First-principles data

ordered In$_{0.5}$Ga$_{0.5}$As$_{0.5}$Sb$_{0.5}$(11-20) surface (R3m, rhombohedral), film 8.8 angstroms in thickness
functional: DFT-PBE
E$_{surf}$: 0.43 J m⁻²

WIrO4 (Cmmm), (100) surface, 6.5 Å film
functional: DFT-PBE
remark: doubtful: it includes the strain energy of another functional's geometry
E$_{surf}$: 1.43 J m⁻²